Calculated properties

[DFT (r2SCAN)] NiSn2Sr2 (space group C2/m, No. 12): imaginary part of the interband dielectric function at 3 eV = 9.6, imaginary part of the interband dielectric function at 5 eV = 6.2
[DFT (r2SCAN)] Mg6YZn6 (space group Immm, No. 71): imaginary part of the interband dielectric function at 0.5 eV = 92, imaginary part of the interband dielectric function at 0.75 eV = 72, imaginary part of the interband dielectric function at 1 eV = 54, imaginary part of the interband dielectric function at 1.25 eV = 45, imaginary part of the interband dielectric function at 1.5 eV = 48, imaginary part of the interband dielectric function at 2 eV = 30
[DFT (r2SCAN)] CaIr2ScTi (space group I-4m2, No. 119): imaginary part of the interband dielectric function at 3 eV = 13, imaginary part of the interband dielectric function at 5 eV = 11
[DFT (r2SCAN)] NO2Ti6 (space group Pnnm, No. 58): imaginary part of the interband dielectric function at 0.5 eV = 46, imaginary part of the interband dielectric function at 0.75 eV = 31, imaginary part of the interband dielectric function at 1 eV = 32, imaginary part of the interband dielectric function at 1.25 eV = 28, imaginary part of the interband dielectric function at 1.5 eV = 24, imaginary part of the interband dielectric function at 2 eV = 21
[DFT (r2SCAN)] P2Si2Ti5 (space group Cmce, No. 64): imaginary part of the interband dielectric function at 0.5 eV = 71, imaginary part of the interband dielectric function at 0.75 eV = 51, imaginary part of the interband dielectric function at 1 eV = 39, imaginary part of the interband dielectric function at 1.25 eV = 29, imaginary part of the interband dielectric function at 1.5 eV = 22, imaginary part of the interband dielectric function at 2 eV = 15
[DFT (r2SCAN)] Co5Fe3 (space group Cmmm, No. 65): imaginary part of the interband dielectric function at 3 eV = 20, imaginary part of the interband dielectric function at 5 eV = 4.6
[DFT (r2SCAN)] Be2Ta2W (space group P4/mbm, No. 127): imaginary part of the interband dielectric function at 0.5 eV = 47, imaginary part of the interband dielectric function at 0.75 eV = 40, imaginary part of the interband dielectric function at 1 eV = 33, imaginary part of the interband dielectric function at 1.25 eV = 26, imaginary part of the interband dielectric function at 1.5 eV = 24, imaginary part of the interband dielectric function at 2 eV = 17
[DFT (r2SCAN)] Pd4InAl3 (space group R-3m): imaginary part of the interband dielectric function at 0.5 eV = 19, imaginary part of the interband dielectric function at 0.75 eV = 7.4, imaginary part of the interband dielectric function at 1 eV = 4.9, imaginary part of the interband dielectric function at 1.25 eV = 3.0, imaginary part of the interband dielectric function at 1.5 eV = 1.9, imaginary part of the interband dielectric function at 2 eV = 1.1